clean InP(110), surface In atom (bonded to 3 P; 0.7 Å below the surface's top heavy atom; one of 6 alike) by r²SCAN on r²SCAN+rVV10 geometries -> Bader atomic charge q(In) in the electronic ground state 0.84 e, Bader charge on In in the core-hole state, including the charge of the hole 0.95 e
c-indium sesquioxide, N_O–H_i, charge 0, atom: In with 5 O at 2.14 to 2.28 Å and 1 N at 2.20 Å, 2.2 Å from the defect by r2SCAN -> ground-state q_Bader(In) 1.88 e, In Bader charge variation ΔQ with respect to the perfect lattice -0.05 e